Formula & Method & Remark & Result \\
\hline
the reaction Mo(CH2CHCHCH2)2* → Mo(CH2CHCHCH2)* + CH2CHCHCH2* on Mo(110) & rev-vdW-DF2 & the barrier may be too low, as DFT didn't follow the whole path; the barrier may be far too high, as the path may not begin at the reactant's lowest pose & d(Mo–C) at the transition state for the bond being cleaved 3.44 Å; magnitude of the imaginary frequency at the transition state in the rigid-slab approximation 84 cm-1; net Bader charge of the adsorbate at the transition state -2.17 e \\
Mo(CO)6* dissociation to Mo(CO)5* + CO* on Mo5Si3(110)-Si & rev-vdW-DF2 & - & d(Mo–C) at the transition state for the bond being cleaved 2.23 Å; magnitude of the imaginary frequency at the transition state in the rigid-slab approximation 154 cm-1; net Bader charge of the adsorbate at the transition state -0.87 e; ΔE_ZPE‡ for the forward reaction -0.06 eV \\